Calculated properties

According to r2SCAN+rVV10, SnS2 on WSeS has an interlayer binding energy of 14.9 meV/Å², a van der Waals gap of 3.37 Å and an interface dipole of -0.00563 eV.
At the r2SCAN+rVV10 level, the ZrTe₃(001)/FePt(001) interface shows an ideal work of separation of 2.01 J m⁻², a shortest interatomic distance across the interface of 2.57 Å and a work function difference (ZrTe₃ minus FePt) of 0.377 eV.
According to r2SCAN with hybrid band edges, the interface between amorphous Sc₀.₇Sn₀.₃O₁.₆₅ and 4H-SiC (remark: a learned potential made the glass; this method failed a lab check: barrier for electrons) has an electron barrier height of -0.253 eV.
At the r2SCAN+rVV10 level, the CoSi₂(110)/Nb₃B₂(110) interface shows an ideal work of separation of 4.59 J m⁻², a shortest interatomic distance across the interface of 2.55 Å and a work function difference (CoSi₂ minus Nb₃B₂) of 0.331 eV.
At the r2SCAN+rVV10 level, Pnma Ni2Si(100) on I41/a SrWO4(112) (remark: this method failed a lab check: work of separation) shows an ideal work of separation of 1.10 J m⁻².
At the r2SCAN+rVV10 level, the BaAg₂(011)/TiN(100) interface, fit 2 shows an ideal work of separation of 0.829 J m⁻², a shortest interatomic distance across the interface of 2.58 Å and a work function difference (BaAg₂ minus TiN) of -0.478 eV.
At the r2SCAN+rVV10 level, the Li(110)/MgPd(110) interface, fit 2 shows an ideal work of separation of 1.61 J m⁻², a shortest interatomic distance across the interface of 2.51 Å and a work function difference (Li minus MgPd) of -0.913 eV.
According to r2SCAN+rVV10 with HSE06 band edges, C2/c Nb2O5(111) on P21/c La2SiO5(100) has a valence band lineup (Nb₂O₅ measured from La₂SiO₅) of -0.707 eV and a conduction band lineup (Nb₂O₅ measured from La₂SiO₅) of -2.84 eV.
According to r2SCAN+rVV10, the SrHg(110)/SiGe(110) interface, fit 2 (remark: this method failed a lab check: work of separation) has an ideal work of separation of 1.86 J m⁻².
According to DFT-r2SCAN, FeIr (Pm3̄m, cubic) has a ΔEf of -0.20 eV atom⁻¹.
At the r2SCAN+rVV10 with HSE06 band edges level, BaSi₂O₅(100)/Cu₂CdSiSe₄(010) shows a valence band lineup (BaSi₂O₅ measured from Cu₂CdSiSe₄) of -0.690 eV and a conduction band lineup (BaSi₂O₅ measured from Cu₂CdSiSe₄) of 4.42 eV.
According to r2SCAN+rVV10, the Th₂N₂Te(101)/NaCl(100) interface, fit 2 has an ideal work of separation of 0.605 J m⁻², a shortest interatomic distance across the interface of 2.40 Å and an interface dipole of -0.761 eV.